r2SCAN run on Ba3Ru2O9 (space group R-3c) finished: width of the clear window above the lowest plasmon = 0.96 eV, width of the hyperbolic range of photon energy = 0.48 eV, chroma C* = 5, lightness L* = 58, redness a* = -5, yellowness b* = 0.0